Computed values

| Crystal | Space group | Method | Remark | Result |
|---|---|---|---|---|
| Mn2As | P4/nmm | r²SCAN | - | density ρ 6.52 g/cm³; formation energy with respect to competing phases -3 meV per atom; atomisation energy per atom 3.47 eV atom⁻¹; electronic density of states at the Fermi level N(E_F) 0.42 per eV per atom |
| GeTaO4 | Pnna | r²SCAN | - | magnetization M 0.0 μB per atom |
| CrSbF10 | P21/c | r²SCAN+U+rVV10 | the magnetic order is undecided | magnetization M 0.1 μB per atom |
| (150)-oriented Mn2MoB4 surface | Immm | r²SCAN | - | E_surf 2.2 J/m^2 |